Simulation summary

compound, symmetry, case, observed, functional, remark, result
Ag9Cu, "P4/m, no. 83", -, -, MACE-MPA-0 (machine-learned potential), -, bulk modulus 85 GPa
Mn2SnS6, "C2/m, no. 12", "2D sheet, 1L", -, PBEsol+SOC, -, valence band maximum below the vacuum level 6.13 eV
Sc4Au2AgGa, "R-3m, no. 166", "(11-20) slab, d_slab = 11.9 Å", -, HSE06, -, average DOS within approximately ±0.2 eV of the Fermi level 0.564 states/eV per atom
LaFeSi2, "Cmcm, no. 63", "(100) slab, d_slab = 8.2 Å", -, r2SCAN, -, theoretical E_gap 0.00 eV
NaLaNiWO6, P21/m, "neutral O vacancy (site 2 of 4), 40-atom cell", -, HSE06, -, theoretical widest DOS gap near the Fermi level EF 1.484 eV; theoretical ε(lowest unoccupied) − ε(highest occupied) 0.401 eV; net spin magnetisation per cell 6 μ_B; largest local magnetic moment (spin contribution) 1.738 μ_B
Y6N5F, "C2/m, no. 12", "(010) slab, d_slab = 10.3 Å", -, HSE06, -, theoretical E_gap 0.00 eV
FePd9Ag2, P4/mmm, -, -, mBEEF, -, average DOS within approximately ±0.4 eV of the Fermi level 0.790 states/eV per atom; degree of spin polarisation around EF -29.88 %; largest local magnetic moment (spin contribution) 3.544 μ_B
RuCo2Ni, "R3m, no. 160", "(11-20) slab, d_slab = 7.6 Å", -, r2SCAN, -, average DOS within approximately ±0.2 eV of the Fermi level 0.967 states/eV per atom; degree of spin polarisation around EF -34.98 %; largest local magnetic moment (spin contribution) 2.122 μ_B
Ba5Sr2Au2, "P-3m1, no. 164", "(11-20) slab, d_slab = 4.5 Å", -, r2SCAN, -, average nearest-neighbor distance 3.597 Å; distance between the top and bottom atomic planes of the slab 2.681 Å; separation of the closest pair of atoms 3.132 Å
CeCu2In, Fm-3m, "neutral Cu-on-Ce antisite, 32-atom cell, from the pure elements", -, SevenNet-0 (machine-learned potential), -, energy of formation 1.83 eV
ordered Cd0.8Hg0.2S0.4Te0.6, "Cm, no. 8", -, -, Stillinger-Weber (force field), -, bulk modulus 48 GPa
Au5Zn2, "C2/c, no. 15", "(100) slab, d_slab = 12.7 Å", -, HSE06, -, average DOS within approximately ±0.2 eV of the Fermi level 0.293 states/eV per atom
Co2PdNi2, "I4/mmm, no. 139", "(110) slab, d_slab = 5.4 Å", -, r2SCAN, -, γ_surf 2.13 J/m2
Co2Ni3Al2, C2/m, "neutral O interstitial, 28-atom cell", -, r2SCAN, -, average DOS within approximately ±0.4 eV of the Fermi level 0.680 states/eV per atom; degree of spin polarisation around EF -45.96 %; net spin magnetisation per cell 15.38 μ_B; largest local magnetic moment (spin contribution) 1.776 μ_B
ordered Cs1.5Rb0.5CaH4, "Amm2, no. 38", -, -, MACE-MPA-0+D3(BJ) (machine-learned potential), -, bulk modulus 24 GPa
BaMgAg, "Pnma, no. 62", -, -, PBEsol, -, min. optical phonon freq. at Γ (imag. as negative) 41.59 cm-1
HfZrBi, I4mm, -, -, r²SCAN+SOC, -, average DOS within approximately ±0.2 eV of the Fermi level 0.880 states/eV per atom; average electron speed at the Fermi level 2.728 10⁵ m/s
Al7BSb8, Imm2, -, -, LAK, -, electron effective mass m* 0.20 mₑ
MgSc3Ru2Ir2Zn4, "Cm, no. 8", -, -, PET-OMat-S (machine-learned potential), -, "VRH shear modulus G 48.29 GPa; Hill Young's modulus EH 128.3 GPa; frequency of the highest optical mode at Γ in the computed cell 310.9 cm-1; E_mix (ref. Mg2RuIrZn2 and Sc2RuIrZn2, both Amm2) -20.95 meV/atom; νH 0.328; isotropic aggregate VP 4.643 km/s"
Fe2CoAl4, I4/mmm, "neutral Fe vacancy, 28-atom cell", -, MS-B86bl, "doubtful: the average over energy may be far from the value at the Fermi level itself, and can even change the other way", average DOS within approximately ±0.4 eV of the Fermi level 0.632 states/eV per atom
Nb3WS8, "Cm, no. 8", -, -, rev-vdW-DF2, -, average volume per atom 18.9 Å³/atom
LaAu2AgAl2, P-3m1, -, -, PBEsol, doubtful: it relaxed to a cell whose proportions differ from the given one's by over 8%, average DOS within approximately ±0.4 eV of the Fermi level 0.497 states/eV per atom
MnHgC4N4Se4, I-4, -, -, r2SCAN, -, largest local magnetic moment (spin contribution) 4.118 μ_B
Ra2PbTeO6, "Fm-3m, no. 225", "Al incorporated on the Pb sublattice, substituted fraction x = 1/4", -, r2SCAN, -, "unit-cell edge length a 8.625 Å; ⟨dNN⟩ (dopant site, 6-fold coordination) 2.119 Å; relative change in volume per atom -4.349 %"
Ag2MnCr2S6, "C2/m, no. 12", "(010) slab, d_slab = 10.2 Å", -, HSE06, -, γ_surf 0.61 J/m2
CsKNiCl5, Imm2, -, -, PBEsol, -, magnetic moment 0.12 μB/atom
K2Li2PbO4, "C2/m, no. 12", -, -, SevenNet-l3i5 (machine-learned potential), -, average volume per atom 14.2 Å³/atom
ordered Hf1.5Zr0.5N, "P-3m1, no. 164", "W incorporated on the Zr sublattice, substituted fraction x = 1/6", -, PET-OMat-S (machine-learned potential), -, substitution energy 1.58 eV
hafnium disulfide (HfS2), "R-3m, no. 166", -, "HfS2 (hexagonal, P-3m1): density = 6.03 g/cm³ (theoretical density)", HSE06+D3, -, unit-cell edge length a 3.617 Å; unit cell dimension c 36.50 Å; D_calc 5.845 g/cm³; average nearest-neighbor distance 2.532 Å; avg. interlayer spacing 6.083 Å
BaSbAs2, C2/m, "In substituting for Sb, 1 in 8", -, LDA, doubtful: it includes the strain energy of another functional's geometry, substitution energy 0.41 eV
BaSr2MgSi2O8, "P-3m1, no. 164", "Ga incorporated on the Si sublattice, substituted fraction x = 1/6", -, SOGGA11, -, net spin magnetisation per cell 1 μ_B; largest local magnetic moment (spin contribution) 0.268 μ_B
BaZn2Ga6, "P4/mmm, no. 123", "neutral Zn vacancy, cell size N_atoms = 36", -, PBEsol, -, average DOS within approximately ±0.4 eV of the Fermi level 0.353 states/eV per atom